When P substituting for As in Sr2Ru2As2N in C2/m (1 in 8) is calculated with r2SCAN+SOC (remark: doubtful: it includes the strain energy of another functional's geometry), the substitution energy E_sub is -0.37 eV.
We ran PBEsol on Pb substituting for In (site 3 of 3) in ScIn3Al4N8 in P3m1 (1 in 9) and found that its substitution energy E_sub is 2.18 eV.
We ran r²SCAN on a substitutional Mo impurity at the Ta site in TaY3O7 in #63 (1 in 4) and found that its substitution energy E_sub is 3.96 eV.
When a substitutional Ge impurity at the P site in Al3GaPAs3 in #156 (1 in 4) is calculated with r2SCAN+D3(BJ), the substitution energy E_sub is 2.40 eV.
When a substitutional S impurity at the O site in ZrHf3O in #221 (1 in 8) is calculated with OFR2 (remark: doubtful: it includes the strain energy of another functional's geometry), the substitution energy E_sub is 3.16 eV.
When a substitutional F impurity at the O site (site 2 of 4) in ZnSc2O4 in #160 (1 in 16) is calculated with HSE06 (remark: doubtful: it includes the strain energy of another functional's geometry), the substitution energy E_sub is 2.04 eV.
When a substitutional Mg impurity at the Zn site in ZnNiAs in #216 (1 in 8) is calculated with r2SCAN+rVV10, the substitution energy E_sub is -0.54 eV.
When Re substituting for Mo in TaMoFe4 in F-43m (1 in 4) is calculated with mBEEF (remark: doubtful: it includes the strain energy of another functional's geometry), the substitution energy E_sub is 0.00 eV.
When a substitutional S impurity at the Br site (3-fold site) in Li2Cs3Br5 in #8 (1 in 15) is calculated with MACE-MPA-0 (machine-learned potential), the substitution energy E_sub is 2.18 eV.
When a substitutional Ba impurity at the K site in KFrCl2 in #166 (1 in 7) is calculated with r²SCAN, the substitution energy E_sub is 0.39 eV.
We ran PET-OMat-S (machine-learned potential) on a substitutional Mn impurity at the Ni site in hexagonal nickel nitride (1 in 18) and found that its substitution energy E_sub is -0.55 eV.
When a substitutional Ir impurity at the Nb site in palmierite-type Nb2Ba3O8 (1 in 4) is calculated with LDA (remark: doubtful: it includes the strain energy of another functional's geometry), the substitution energy E_sub is 9.17 eV.